First-principles data

zirconium tin sulfide (ZrSnS4) (P2/m), 2D sheet, 1 layer; r²SCAN+rVV10; CBM depth below vacuum: 6.28 eV
alumina, (0001) slab, about 11 Å thick, with In for the outermost Al; PBEsol; CBM depth below vacuum: 2.49 eV
zinc tin sulfide (ZnSnS2) (R3m), 2D sheet, 2 layers; PBE0@PBE (remark: doubtful); CBM depth below vacuum: 3.85 eV
ordered Ge0.5Si0.5C(110) surface (I-42d), 7.9 Å film, hydrogen-capped; PBE; CBM depth below vacuum: 2.55 eV
ordered Mg0.75Zn0.25O(010) surface (C2/m), 6.0 Å film; PBEsol; CBM depth below vacuum: 3.31 eV
ZrSSe (P3m1), 2D sheet, 2 layers; LDA (remark: doubtful); CBM depth below vacuum: 5.44 eV
MgGeP2 (Pna21), (010) surface, 16.3 Å film; PBE; CBM depth below vacuum: 4.07 eV
silica, (001) slab, about 9 Å thick, with S for the outermost O; HSE06@PBE; CBM depth below vacuum: 3.71 eV
Mg3SSe2(10-10) surface (P-3m1), 13.1 Å film; HSE06@PBE; CBM depth below vacuum: 3.33 eV
cesium hexafluorogermanate(110) surface (Fm-3m), 6.5 Å film; MS2; CBM depth below vacuum: 1.64 eV
lead tin oxide (Pb3SnO4) (Pm), 2D sheet, 1 layer; PBE0@PBE (remark: doubtful); CBM depth below vacuum: 2.14 eV
berndtite (tin disulfide) (P-3m1), 2D sheet, 4 layers; HSE06@PBE; CBM depth below vacuum: 4.98 eV [measured: SnS2 (P-3m1): electron affinity = 4.24 eV]